When Hg-1223 (HgBa2Ca2Cu3O8) is calculated with SevenNet-0 (machine-learned potential), the volume per atom is 15.4 Å^3/atom.